Calculated properties

Formula; Symmetry; System; expt.; Method; Result
MgNi6Ge6 (magnesium nickel germanide); P6/mmm, hexagonal; -; -; r2SCAN; "mass density 7.86 g/cm^3; signed distance to the hull of all other phases (positive above) 72 meV/atom; cohesive energy Ec 4.28 eV atom⁻¹; D(EF) 0.54 per eV per atom"
FrCoFeO4 (francium cobalt iron oxide); F-43m, cubic; -; -; r²SCAN+U; "mass density 4.65 g/cm^3; signed distance to the hull of all other phases (positive above) 52 meV/atom"
BaBiBrO2; C2/m, monoclinic; -; -; vdW-DF3-opt2; "mass density 6.70 g/cm^3; signed distance to the hull of all other phases (positive above) 18 meV/atom"
Ba3RhSe5; P63/mcm; no spin; -; r2SCAN; "mass density 5.96 g/cm^3; cohesive energy Ec 4.33 eV atom⁻¹; D(EF) 0.07 per eV per atom"
KTcF6 (potassium technetium fluoride); P4_2/mcm, tetragonal; -; -; r²SCAN+rVV10; "mass density 3.32 g/cm^3; signed distance to the hull of all other phases (positive above) 16 meV/atom; cohesive energy Ec 4.22 eV atom⁻¹"
ILaNa2O6; P2_1, monoclinic; -; -; PBE; "mass density 4.85 g/cm^3; signed distance to the hull of all other phases (positive above) -71 meV/atom; cohesive energy Ec 4.30 eV atom⁻¹"
WOF4; Pca21; -; WOF4 (monoclinic, C2/m): density 5.07 g/cm³; r2SCAN; "mass density 4.57 g/cm^3; signed distance to the hull of all other phases (positive above) 33 meV/atom; cohesive energy Ec 5.15 eV atom⁻¹"
NaBa3N (sodium barium nitride); Pm-3m, cubic; -; -; r2SCAN; "mass density 3.90 g/cm^3; signed distance to the hull of all other phases (positive above) 146 meV/atom; cohesive energy Ec 2.64 eV atom⁻¹; D(EF) 0.74 per eV per atom"
cubic O3RhSr; -; -; -; r2SCAN; "mass density 6.46 g/cm^3; signed distance to the hull of all other phases (positive above) 89 meV/atom; cohesive energy Ec 4.92 eV atom⁻¹; D(EF) 0.65 per eV per atom"
CaClHO; P6_3mc, hexagonal; -; -; vdW-DF-cx; "mass density 2.46 g/cm^3; signed distance to the hull of all other phases (positive above) -59 meV/atom"
Cs-Sr-Pb-Sn compound Cs2SrPbSn3; P2_1/m, monoclinic; -; -; r2SCAN; "mass density 5.00 g/cm^3; signed distance to the hull of all other phases (positive above) 16 meV/atom; cohesive energy Ec 2.73 eV atom⁻¹"
Mn-Fe-Pt-Zn compound Mn2Fe2PtZn; P4/nmm, tetragonal; -; -; r2SCAN; "mass density 9.87 g/cm^3; signed distance to the hull of all other phases (positive above) 97 meV/atom; cohesive energy Ec 4.04 eV atom⁻¹; D(EF) 0.43 per eV per atom"
V3CrSiB4; Pmmn; -; -; PBE; "mass density 5.51 g/cm^3; signed distance to the hull of all other phases (positive above) 50 meV/atom; cohesive energy Ec 6.21 eV atom⁻¹; D(EF) 0.32 per eV per atom"
Cu2ZnO3 (copper zinc oxide); I-4m2, tetragonal; -; -; r2SCAN; "mass density 5.98 g/cm^3; signed distance to the hull of all other phases (positive above) 45 meV/atom; cohesive energy Ec 3.98 eV atom⁻¹"
HN2P; P2_12_12_1, orthorhombic; -; -; PBEsol; mass density 2.58 g/cm^3
Fe-Co-Au compound Fe11Co3Au2; Pm-3m, cubic; -; -; r2SCAN; "mass density 9.82 g/cm^3; cohesive energy Ec 4.49 eV atom⁻¹; D(EF) 0.49 per eV per atom"
BaMgBeF6 (barium magnesium beryllium fluoride); F-43m, cubic; -; -; r2SCAN; "mass density 4.24 g/cm^3; signed distance to the hull of all other phases (positive above) 214 meV/atom; cohesive energy Ec 5.12 eV atom⁻¹"
CCa2Co2Ge; Immm, orthorhombic; -; -; r2SCAN; "mass density 4.51 g/cm^3; signed distance to the hull of all other phases (positive above) 72 meV/atom; cohesive energy Ec 4.48 eV atom⁻¹; D(EF) 0.23 per eV per atom"
C4Cl6N4S2; P-1, triclinic; -; -; r²SCAN+D4; mass density 1.92 g/cm^3
BrIRa; P4/nmm, tetragonal; -; -; r²SCAN+rVV10; "mass density 5.94 g/cm^3; signed distance to the hull of all other phases (positive above) 33 meV/atom; cohesive energy Ec 3.84 eV atom⁻¹"
B19 TiPt; Pmma; -; -; PBE; "mass density 12.86 g/cm^3; signed distance to the hull of all other phases (positive above) -66 meV/atom; cohesive energy Ec 6.34 eV atom⁻¹; D(EF) 1.00 per eV per atom"
Cs2Te; Pnma; -; density 4.3 g/cm³ (pycnometric); r2SCAN; "mass density 4.09 g/cm^3; signed distance to the hull of all other phases (positive above) -166 meV/atom"
RbTlO (rubidium thallium oxide); C2/m, monoclinic; -; -; r²SCAN+rVV10; "mass density 6.82 g/cm^3; signed distance to the hull of all other phases (positive above) -104 meV/atom; cohesive energy Ec 3.12 eV atom⁻¹"
LiV2F6 (lithium vanadium fluoride); P-31c, trigonal; -; -; r²SCAN+rVV10; "mass density 3.85 g/cm^3; signed distance to the hull of all other phases (positive above) 12 meV/atom; cohesive energy Ec 5.11 eV atom⁻¹; D(EF) 0.48 per eV per atom"